Computed values

formula & symmetry & functional & remark & result \\
\hline
RbKUS$_4$ & Cmcm, #63 & r2SCAN+rVV10 & - & energy offset between the first and second valence bands 0.10 eV \\
C$_{18}$H$_{14}$F$_4$N$_2$O$_2$ & P$\bar{1}$, #2 & r2SCAN+rVV10 shifted to the HSE06 gap & - & refractive index for 589 nm light polarised at an angle of 60° to the b-axis 1.51; n(589 nm) at 31° from the a axis 1.88; refractive index for 589 nm light polarised at an angle of 36° to the b-axis 1.95 \\
DyPaN$_2$Se & I4mm, #107 & HSE06 & 4f levels left out & computed E$_{gap}$ 2.57 eV \\
Sr4P & Fdd2 & r2SCAN+rVV10 & - & saturation magnetisation μ_0M_s 0.051 T; electron spin polarisation at ε$_F$ 11 % \\
NiPd$_2$Pt$_2$ & I4/mmm, #139 & r2SCAN & - & density of states at the Fermi level with spin-orbit coupling 0.94 per eV per atom \\
Ba$_2$CaAu$_4$Ge$_3$ & P$\bar{4}$m2, #115 & r2SCAN & - & real part of the dielectric function at 633 nm 3.3; Im(ε) at 633 nm 21 \\
C$_8$H$_6$N$_4$O$_2$ & P2$_1$/c, #14 & r2SCAN+rVV10 & - & average C Bader charge 0.38 e; average H Bader charge 0.21 e; average O Bader charge -1.24 e; average N Bader charge -0.46 e \\
Pd$_5$ZnAs & P4/mmm, #123 & r2SCAN & - & mean atoms-in-molecules (AIM) basin volume for Pd 16.4 Å³; mean atoms-in-molecules (AIM) basin volume for Zn 11.6 Å³; mean atoms-in-molecules (AIM) basin volume for As 14.0 Å³ \\